Calculated properties

- Au2Nb3 (I4/mmm, no. 139), geometry optimized at the r²SCAN level: r2SCAN with spin–orbit coupling + Boltzmann transport with a constant relaxation time (remark: the same calculation in r2SCAN missed its lab check on Hall coefficients for a constant mean free path) ordinary low-field Hall coefficient RH for B ∥ a at 295 K (negative for electrons) 2.06 ×10⁻¹⁰ m³/C, normal Hall coefficient at 295 K in a weak magnetic field parallel to c (negative for n-type conduction) 1.85 ×10⁻¹⁰ m³/C, direction-averaged initial slope dρ_H/dB of the ordinary Hall resistivity at 295 K (negative if electron-like) 1.99 ×10⁻¹⁰ m³/C
- aqueous cleavage of the In-O bond of [In(OH)3-OSi(OH)3]⁻ (a cluster model of a silicate of In) by HF with H3O⁺, 3 extra explicit H2O, [preassociated etchant] = 1 M, via initial coordination of the entering group to the metal: PBE0-D3(BJ)/SMD//B3LYP-D4 (remark: this method missed its lab check; the metal has fewer neighbors than in many solids, so may react far more easily than its film; the metal may hold too few waters; ωB97M-V's barriers on metals are below measured ones; forms with a further bridge, which can be much lower, were left out) ΔG‡(25 °C, largest rise from reactants or any earlier minimum) 28.4 kJ/mol, log10 of the reaction rate per bond in 1/s from the Eyring equation at 25 °C with the preassociated etchant complex at 1 M 7.8
- isolated neutral Pd–Ag atom pair, lowest state found, E(AB) − E(A) − E(B): scalar-relativistic ωB97M-V (remark: not checked against measurements) E_int at R = 1.4 Å 41.19 eV, E_int at R = 1.5 Å 26.62 eV, E_int at R = 1.6 Å 16.92 eV, E_int at R = 1.8 Å 6.377 eV, E_int at R = 2 Å 1.840 eV, E_int at R = 2.2 Å -0.079 eV
- the reaction Hf(NH2)I2* → Hf(NH)I2* + H* on Hf/N-terminated HfN(100): rev-vdW-DF2 (remark: the program warned about an electronic state; the barrier may be too low, as DFT didn't follow the whole path) stretched N-H bond length in the TS geometry (bond breaking) 1.33 angstrom, magnitude of the TS imaginary frequency with the slab atoms held fixed 1302 cm-1, net adsorbate charge at the transition state from Bader analysis -0.76 e, E_ZPE(TS) − E_ZPE(IS) -0.17 eV
- gaseous In(NMe2)3⁺, doublet, cation of: tris(dimethylamido)indium: ωB97X-D3(BJ) smallest indium–nitrogen internuclear separation (central atom to ligand) 1.961 angstrom, maximum centre-to-ligand In–N distance 2.235 angstrom, smallest ∠(N–In–N) 103 °, largest angle subtended at In by two N atoms 154 °
- amorphous In-Ga-Zn oxide (In:Ga:Zn = 2:1:1), O atom (bonded to 1 In, 1 Ga and 1 Zn; 2.96 Å from the defect) at an O vacancy (charge 0; the missing O was bonded to 1 In, 1 Ga and 1 Zn; nearest metals Zn at 1.5 Å, Ga at 1.7 Å, In at 2.1 Å, Ga at 2.9 Å and Zn at 3.5 Å): r²SCAN (remark: not checked against measurements; a learned potential made the glass; with the core hole its sign may differ) initial-state contribution to the O 1s binding energy shift from the average over O atoms in the defect-free film -0.17 eV, initial-state chemical shift of the O 1s XPS binding energy from the same atom's defect-free value 0.04 eV
- a Ga vacancy near the interface of Al2O3 on GaN(0001), 6.1 Å into the GaN from interface 1, the Ga face, (0001), of GaN against Al2O3, at a site bonded to 4 N: TASK (remark: one site in one model; the defect moves or rebonds away from this site; not converged with the cell's size; a broken-symmetry spin state; the same calculation in HSE06 missed its lab check) U_eff (q = +2) 0.02 eV, U_eff (q = +1) -0.27 eV
- Cl_O defect in a-In-Ga-Zn-O with a cation ratio of In:Ga:Zn = 3:2:1, nearest neighbors of the original O atom: Ga (1.89 Å), Zn (1.94 Å), In (2.18 Å), In (2.49 Å): DD-PBE0 (remark: a learned potential made the glass; not checked against measurements; one site in one model) (+/-) thermodynamic transition level below the conduction band edge -0.94 eV